{"compound": "SrPtIn", "system": "(001) film, about 14 Å thick (on the ordered crystal's own axes)", "method": "PBEsol", "workfunction [eV]": 3.7}
{"compound": "Au8Sb", "system": "(110) thin film, ca. 13 Å thick, outermost gold exchanged for silver", "method": "HSE06", "workfunction [eV]": 4.1}
{"compound": "LaYGa2Al2(11-20) surface", "space_group": "No. 164", "system": "4.3 Å slab", "method": "PBEsol", "workfunction [eV]": 3.6}
{"compound": "WMoCr", "system": "(100) thin film, ~9 Å thick, indexed on the ordered crystal's axes, outermost Cr replaced by V", "method": "HSE06", "workfunction [eV]": 3.9}